Computed values

Crystal & Symmetry & Theory & Result \\
\hline
V$_7$P$_4$ & C2/m & DFT-r2SCAN & DOS at the Fermi level 0.72 per eV per atom \\
ErPtAs & P63/mmc & DFT-r2SCAN & Pt–As nearest-neighbor distance 2.47 angstrom; Er–Pt nearest-neighbor distance 2.99 angstrom; Er–As nearest-neighbor distance 3.01 angstrom \\
In$_3$PdIr$_2$Mg$_3$ & P$\bar{6}$2m & DFT-r2SCAN & plasma frequency 4.91 eV; √⟨v_F²⟩ 6.85 ×10⁵ m/s; ρλ 14.9 ×10⁻¹⁶ Ω m²; plasma frequency along the direction where it is lowest 3.74 eV; largest principal value of ω$_p$ 5.40 eV; ρλ product along the best axis 13.2 ×10⁻¹⁶ Ω m² \\
CaLiCs$_2$Cl$_5$ & Cmc2$_1$ & r2SCAN+rVV10 & effective electron mass in the a direction 0.51 m₀; electron m* (∥ c) 0.96 m₀; conduction-band effective mass along b 29 m₀ \\
Ga$_4$Cu$_5$Ba$_2$ & Fmmm & DFT-r2SCAN & plasma frequency 4.12 eV; √⟨v_F²⟩ 5.58 ×10⁵ m/s; ρλ 17.2 ×10⁻¹⁶ Ω m²; plasma frequency along the direction where it is lowest 3.19 eV; largest principal value of ω$_p$ 5.05 eV; ρλ product along the best axis 12.1 ×10⁻¹⁶ Ω m² \\
Cu2AlGeS4 & I-42m & DFT-r2SCAN & formation energy from the elements -0.58 eV per atom \\
TmCaNaBr$_6$ & P$\bar{3}$1c & r2SCAN+rVV10 & ΔE(VB1–VB2) 0.05 eV \\
ScLa$_3$Ge$_2$ & Immm & DFT-r2SCAN & plasma frequency 2.23 eV; √⟨v_F²⟩ 2.67 ×10⁵ m/s; ρλ 29.2 ×10⁻¹⁶ Ω m²; plasma frequency along the direction where it is lowest 1.71 eV; largest principal value of ω$_p$ 2.76 eV; ρλ product along the best axis 21.0 ×10⁻¹⁶ Ω m² \\
Au$_2$Os$_2$Th$_5$ & Cmce & DFT-r2SCAN & average Th Bader charge 1.49 e; average Os Bader charge -2.10 e; average Au Bader charge -1.62 e \\
FeLiBO$_3$ & P1 & r2SCAN+U & electron effective mass at 17° from the normal to the bc plane 0.57 m₀; m$_e$* at 8° from the ab-plane normal 1.0 m₀; m$_e$* at 17° from b 1.4 m₀ \\
Ga$_3$CoCa & I4mm & DFT-r2SCAN & calcium 3d density of states at the Fermi energy per eV per calcium atom 0.37; cobalt 3d density of states at the Fermi energy per eV per cobalt atom 1.28; gallium 4s density of states at the Fermi energy per eV per gallium atom 0.042; gallium 4p density of states at the Fermi energy per eV per gallium atom 0.35 \\
Ga$_4$Ta$_2$Zr & I4/mmm & DFT-r2SCAN & DOS at the Fermi level 0.21 per eV per atom \\